- Fr2CuF5 [P4/mmm], neutral Fr vacancy, 32-atom cell, from the pure elements: r2SCAN meta-GGA formation energy E_f 6.21 eV
- YScPt₄Al₂ [No. 187], Al-site Sn, sublattice concentration 1/8: r2SCAN meta-GGA lattice constant a 4.305 Å, unit cell dimension c 8.982 Å, mean distance between the dopant and its 6 nearest neighbours 2.684 Å, per-atom volume change ΔV/V_0 1.229 %
- (112̄0) Ga₂AlB₂As₅ surface [No. 160], film 7.5 angstroms in thickness: r2SCAN meta-GGA specific surface energy 0.57 J/m²
- SrPtAs, (112̄0)-oriented slab, around 11 Å in thickness, indices relative to the ordered structure's axes, outermost Sr exchanged for Ba: DFT (PBEsol) D(E) averaged from about 0.2 eV below to about 0.2 eV above E_F 0.460 states/eV per atom
- SrAuCuSi2 [I-4m2], (100) surface, 4.2 Å film: DFT (PBEsol) D(E) averaged from about 0.2 eV below to about 0.2 eV above E_F 0.561 states/eV per atom
- TiMoAl₂ [No. 44]: optB88-vdW Fermi velocity averaged over the Fermi surface 2.592 10⁵ m/s
- MnTiF6 [Fm-3m]: LDA+U maximum local spin moment 4.636 μB
- ScCu₂Si₂ [No. 139], neutral missing Si atom, 25 atoms per supercell: DFT (PBEsol) D(E) averaged from about 0.4 eV below to about 0.4 eV above E_F 0.343 states/eV per atom
- GeSi₅ [No. 146], neutral missing Si atom (site 5 of 6), in the silicon-rich limit, using a cell of 48 atoms: HSE06 hybrid DFT (remark: doubtful: it includes the strain energy of another functional's geometry) formation energy E_f 4.16 eV
- Ca3Mg2Al7 [C2/m]: DFT-LDA (remark: doubtful: it includes the strain energy of another functional's geometry) ΔE_f -0.24 eV per atom
- NiAs-type PtSn, Sn-site As, sublattice concentration 1/24: DFT-LDA (remark: doubtful: it includes the strain energy of another functional's geometry) substitution energy E_sub 0.93 eV
- Cd₈Zn₆SeS₁₃ [No. 5]: vdW-DF2 calculated width of the largest electronic gap close to E_F 1.076 eV, calculated energy gap between occupied and unoccupied states 1.076 eV
- SnGeSi₂O₈ [No. 10], Sn-site Sb, sublattice concentration 1/4: mBEEF (remark: doubtful: it includes the strain energy of another functional's geometry) substitution energy E_sub 2.67 eV
- Zr₂VCo₃ [No. 166]: optB88-vdW ΔE_f -0.38 eV per atom
- ScPd₅Si [No. 123], neutral missing Sc atom, 28 atoms per supercell, pure elements as reference: r²SCAN+SOC (remark: doubtful: it includes the strain energy of another functional's geometry) formation energy E_f 5.09 eV
- Pd₂SnSe₃ [No. 147], neutral He in an interstitial position, 36 atoms per supercell: DFT (PBEsol) D(E) averaged from about 0.4 eV below to about 0.4 eV above E_F 0.474 states/eV per atom
- Hf₃TiS₈ [No. 166]: DFT (PBEsol) ΔE_f -1.53 eV per atom
- Zn5S3Se2 [Imm2], (100) surface, 7.7 Å film: r2SCAN meta-GGA average nearest-neighbor distance 2.305 Å, distance between the top and bottom atomic planes of the slab 6.392 Å, min. internuclear distance 2.256 Å
- Pt₅PbSi [No. 123], Si-site Bi, sublattice concentration 1/4: r²SCAN+SOC D(E) averaged from about 0.4 eV below to about 0.4 eV above E_F 0.256 states/eV per atom
- (100) NbZnGa surface [No. 129], film 3.7 angstroms in thickness: r2SCAN meta-GGA average nearest-neighbor distance 2.635 Å, distance between the top and bottom atomic planes of the slab 2.408 Å, min. internuclear distance 2.610 Å
- (001) Pd₄P surface [No. 88], film 8.3 angstroms in thickness: r2SCAN meta-GGA work function 4.50 eV
- GaAl₃P₃As [No. 38], neutral Ga-on-As antisite, 32 atoms per supercell, pure elements as reference: HSE06 hybrid DFT (remark: doubtful: it includes the strain energy of another functional's geometry) formation energy E_f 3.29 eV
- trigonal BaSi₂, Ba-site Ta, doped with 5.56% tantalum: DFT (PBEsol) D(E) averaged from about 0.4 eV below to about 0.4 eV above E_F 0.406 states/eV per atom
- Pb₆SnSe₄Te₃ [No. 8], neutral missing Se atom (site 2 of 4), 42 atoms per supercell, pure elements as reference: DFT-LDA formation energy E_f 2.31 eV